Calculated properties

According to PBEsol+D4, Mg4ZnSeTe4 (Cm) (+0.75% biaxial strain in the (001) plane) has a mean electron effective mass of 0.15 electron masses. According to r2SCAN meta-GGA, Sr4ZnCdPb4O2S12 (P-4) has a mean electron effective mass of 0.21 electron masses. At the GGA-PBEsol level, Bi2Au3KRb2 (R-3m) shows a mean electron effective mass of 0.24 electron masses. At the MS1 level, HfBa2GeO6 (P4/mmm) (remark: doubtful) shows a mean electron effective mass of 0.35 electron masses.